DFT results

| Crystal | Symmetry | Case | Theory | Remark | Result |
|---|---|---|---|---|---|
| Ga3Mg3PdPt2 | P-62m | - | AM05 | - | heat of formation -0.6 eV atom⁻¹ |
| CsCuSe | Cmcm | -2.4% uniaxial strain along [100] | DFT-LDA | without LO-TO splitting | maximum zone-center phonon frequency (no LO-TO splitting) 347 cm⁻¹ |
| NbO4Sc | C2/m | - | DFT (PBEsol) | - | heat of formation -3.2 eV atom⁻¹ |
| BaBi2O4 | R-3m | - | rVV10 | without LO-TO splitting | maximum zone-center phonon frequency (no LO-TO splitting) 633 cm⁻¹ |